| compound | symmetry | theory | remark | calculated band gap [eV] |
|---|---|---|---|---|
| orthorhombic La₃Y₄In₄ | Immm | DFT-r2SCAN | - | 0.00 |
| Tl3ErI6 | C2 | DFT-HSE06 | 4f levels left out | 3.24 |
| orthorhombic Cs₃NaSn₄ | Cmcm | DFT-r2SCAN | - | 1.01 |
| monoclinic Rb₂MnI₄ | P2₁/m | r2SCAN+U+rVV10 | - | 3.80 |
| orthorhombic CuCrRhSe₄ | Imma | DFT-HSE06 | - | 0.00 |
| tetragonal Ru₂TiSn | P4/mmm | DFT-HSE06 | - | 0.00 |
| rhombohedral Cs₂KGa₃F₁₂ | R-3m | DFT-HSE06 | - | 8.09 |
| triclinic Ba₆Co₅O₁₅ | P1 | DFT-HSE06 | - | 2.56 |